compound; case; theory; remark; result
the reaction Ru(Cp)* → Ru(cyclo[CCHCHCHCH])* + H* on Ru(0001) precovered with 3.9 O per nm²; 1.02 nm² cell; harmonic transition-state theory on rev-vdW-DF2; this method missed its lab check on clean surfaces' barriers; "decadic logarithm of the forward rate coefficient in s⁻¹ at 200 °C 3.3; decadic logarithm of the forward rate coefficient in s⁻¹ at 300 °C 4.8; decadic logarithm of the forward rate coefficient in s⁻¹ at 400 °C 5.9; log₁₀(k_−1/s⁻¹), reverse step, per site with θ = 1 for each reacting adsorbate, T = 300 °C 9.4"
reaction H2* + F* → HF* + H* on Mo(110); -; harmonic transition-state theory on optB88-vdW//rev-vdW-DF2; "the same calculation in rev-vdW-DF2 missed its lab check on barriers; probably too high; only an estimate, as no saddle converged"; "log10 of the forward rate constant in site⁻¹ s⁻¹ at 200 °C and unit coverages 5.1; log10 of the forward rate constant in site⁻¹ s⁻¹ at 300 °C and unit coverages 6.7; log10 of the forward rate constant in site⁻¹ s⁻¹ at 400 °C and unit coverages 7.8; log₁₀(k_−1/s⁻¹), reverse step, per site with θ = 1 for each reacting adsorbate, T = 300 °C 12.8"